the gas-phase ion-pair formation e⁻ + SiH3(dmp) → SiH3⁻ + dmp⁺ (rearranged) + e⁻, dmp: 3-dimethylaminopropyl; CCSD(T)//ωB97X-D3(BJ) (remark: not checked against measurements); thermochemical threshold energy at 0 K: 7.21 eV